compound  symmetry  case  functional  remark  surface energy per unit area [J/m2]
intermetallic HfRh(010) surface  Cmcm, No. 63  -  r2SCAN meta-GGA  -  1.67
LiAgCdAl₂S₅(021) surface  C222, No. 21  -  r2SCAN+rVV10  may be polar  0.77
Ni₂Ga₂Ge (nickel gallium germanide)  P3̄m1, No. 164  (022̄1) facet, non-spin-polarized  r2SCAN meta-GGA  -  1.10
intermetallic MgPt₃Sn₅(010) surface  Imm2, No. 44  -  DFT (PBEsol)  -  0.86
kesterite Cu₂ZnSiS₄(110) surface  I4̄, No. 82  -  r2SCAN meta-GGA  -  0.71
FeNbO₄ (iron niobium oxide)  Cc, No. 9  (010) facet  r2SCAN meta-GGA  -  0.63
PbSnP₄N₈(110) surface  Pc, No. 7  -  r2SCAN+rVV10  -  1.43
Bi₄GeS₇(101̄3) surface  P3̄m1, No. 164  -  r2SCAN+rVV10  -  0.43